DFT results

| Crystal | Space group | System | Functional | Remark | Result |
|---|---|---|---|---|---|
| YGa5Al | P4/mmm | neutral Ga(Y) center, 28 atoms per supercell | HSE06 | - | D(E) averaged from about 0.4 eV below to about 0.4 eV above E_F 0.339 states/eV per atom |
| cubic perovskite BaMoO3 | - | Cd(Mo) center, sublattice concentration 1/8 | r2SCAN | - | D(E) averaged from about 0.4 eV below to about 0.4 eV above E_F 0.365 states/eV per atom |
| Ni5GaBi | P4/mmm | - | HSE06 | - | D(E) averaged from about 0.4 eV below to about 0.4 eV above E_F 0.270 states/eV per atom |
| ordered Sc3In0.25Al0.75 | P4/mmm | Tl(Al) center (site 2 of 2), sublattice concentration 1/6 | HISS | - | D(E) averaged from about 0.4 eV below to about 0.4 eV above E_F 1.075 states/eV per atom |
| FeRu3P4 | C2 | - | HSE06 | - | D(E) averaged from about 0.4 eV below to about 0.4 eV above E_F 0.157 states/eV per atom; maximum zone-centre vibrational frequency of the computational cell 460.3 cm-1 |
| NbMo3Cu2Al6 | P3m1 | - | OFR2 | - | D(E) averaged from about 0.4 eV below to about 0.4 eV above E_F 0.439 states/eV per atom |
| SnSi6C4Ge3 | P1 | - | r2SCAN | - | D(E) averaged from about 0.4 eV below to about 0.4 eV above E_F 0.131 states/eV per atom |
| PtPd8As2 | P-1 | neutral As(Pd) center (next to 3 As, 8 Pd and 1 Pt), 33 atoms per supercell | HSE06 | - | D(E) averaged from about 0.4 eV below to about 0.4 eV above E_F 0.429 states/eV per atom |
| AlB2-type YSi2 | - | - | v2-sregTM | - | D(E) averaged from about 0.4 eV below to about 0.4 eV above E_F 0.521 states/eV per atom |
| D022 TaAl3 | - | Au(Al) center (site 1 of 2), sublattice concentration 1/27 | OFR2 | - | D(E) averaged from about 0.4 eV below to about 0.4 eV above E_F 0.245 states/eV per atom |
| HfSnS2Te2 | P3m1 | neutral V(S) center (next to 3 Hf), 24 atoms per supercell | optB88-vdW | - | D(E) averaged from about 0.4 eV below to about 0.4 eV above E_F 0.518 states/eV per atom |
| Zr2CoGe | Pmc21 | - | HSE06 | - | D(E) averaged from about 0.4 eV below to about 0.4 eV above E_F 0.534 states/eV per atom |
| Ti2Ta3Si4 | P2_1/c | - | r2SCAN | - | D(E) averaged from about 0.4 eV below to about 0.4 eV above E_F 0.402 states/eV per atom |
| PdAuO2 | P6_3/mmc | neutral Au(Pd) center, 32 atoms per supercell | rev-vdW-DF2 | - | D(E) averaged from about 0.4 eV below to about 0.4 eV above E_F 0.551 states/eV per atom |
| PuOsB4 | Cmmm | Cu(Os) center, sublattice concentration 1/4 | PBEsol | not the ground state | D(E) averaged from about 0.4 eV below to about 0.4 eV above E_F 0.877 states/eV per atom; spin polarisation near the Fermi level 77.48 %; net spin magnetisation per cell 17.91 Bohr magnetons; maximum local spin moment 4.175 Bohr magnetons |
| pyrite-type PdSe2 | - | Pb(Pd) center, sublattice concentration 1/8 | PBEsol | - | D(E) averaged from about 0.4 eV below to about 0.4 eV above E_F 0.549 states/eV per atom |